Computed values

Calculations on wurtzite GaN:Sc with 25% cation substitution and Sc columns running along the c axis (free of stress, Ga₃₆Sc₁₂N₄₈ per cell, coherent 180° polarization switching through the hexagonal layered form) with GGA-PBEsol (remark: the same calculation in r2SCAN+rVV10 missed its lab check; real films switch at far lower fields) yield an intrinsic coercive field from the maximum slope of the switching path, forward of 27.0 MV/cm and an intrinsic coercive field for backward switching, from the steepest slope of the energy path of 27.1 MV/cm.

With LDA, we obtain for HfO₂ (polar orthorhombic, No. 29) doped with Y and Nb on 12.5% and 12.5% of the cation sites respectively (zero stress, one Hf₂₄Y₄Nb₄O₆₄ SQS supercell, coherent switching, oxygen moving across the cation planes, Pbcm pathway) (remark: the same calculation in r2SCAN+rVV10 missed its lab check; real films switch at far lower fields) an intrinsic coercive field from the maximum slope of the switching path, forward of 17.7 MV/cm and an intrinsic coercive field for backward switching, from the steepest slope of the energy path of 18.3 MV/cm.

Calculations on AlN (wurtzite), La content 16.7% of cation sites ((0001)-oriented film at -1% epitaxial strain, biaxial, one Al₄₀La₈N₄₈ special quasirandom structure, uniform switching through the hexagonal layered (h-BN-type) phase) with LDA (remark: the same calculation in r2SCAN+rVV10 missed its lab check; real films switch at far lower fields) yield an intrinsic coercive field from the maximum slope of the switching path, forward of 45.4 MV/cm and an intrinsic coercive field for backward switching, from the steepest slope of the energy path of 45.5 MV/cm.

With r²SCAN, we obtain for ZnO (wurtzite), Mg content 16.7% of cation sites ((0001)-oriented film at +1% epitaxial strain, biaxial, one Zn₄₀Mg₈O₄₈ special quasirandom structure, uniform switching through the hexagonal layered (h-BN-type) phase) (remark: the same calculation in r2SCAN+rVV10 missed its lab check; real films switch at far lower fields) an intrinsic coercive field from the maximum slope of the switching path, forward of 20.9 MV/cm and an intrinsic coercive field for backward switching, from the steepest slope of the energy path of 21.0 MV/cm.

With LDA, we obtain for barium-doped ZrO₂ in the polar Pca2_1 phase, Ba on 3.12% of cation sites with compensating V_O on 1.56% of O sites (zero stress, one Zr₃₁BaO₆₃ SQS supercell, coherent switching, oxygen moving across the cation planes, Pbcm pathway) (remark: the same calculation in r2SCAN+rVV10 missed its lab check; real films switch at far lower fields) an intrinsic coercive field from the maximum slope of the switching path, forward of 15.0 MV/cm and an intrinsic coercive field for backward switching, from the steepest slope of the energy path of 15.0 MV/cm.

With GGA-PBEsol, we obtain for AlN (wurtzite), Sc content 8.33% of cation sites ((0001)-oriented film at 0% epitaxial strain, biaxial, one Al₄₄Sc₄N₄₈ special quasirandom structure, uniform switching through the hexagonal layered (h-BN-type) phase) (remark: the same calculation in r2SCAN+rVV10 missed its lab check; real films switch at far lower fields) an intrinsic coercive field from the maximum slope of the switching path, forward of 31.8 MV/cm and an intrinsic coercive field for backward switching, from the steepest slope of the energy path of 31.8 MV/cm.

With r²SCAN+rVV10, we obtain for polar orthorhombic HfO₂ (space group Pca2₁) (-1% biaxially strained (101) film, homogeneous polarization reversal, O ions traversing the metal planes, Pbcm path) (remark: this method missed its lab check; real films switch at far lower fields) an intrinsic coercive field from the maximum slope of the switching path, forward of 16.9 MV/cm and an intrinsic coercive field for backward switching, from the steepest slope of the energy path of 16.8 MV/cm.

With r²SCAN, we obtain for polar orthorhombic (Pca21) Hf0.5Zr0.5O2 ((111) film at +2% biaxial strain, one quasi-random Hf16Zr16O64 cell, uniform polarization reversal with oxygen crossing the cation planes, through Pbcm) (remark: the same calculation in r2SCAN+rVV10 missed its lab check; real films switch at far lower fields) an intrinsic coercive field from the maximum slope of the switching path, forward of 16.7 MV/cm and an intrinsic coercive field for backward switching, from the steepest slope of the energy path of 16.8 MV/cm.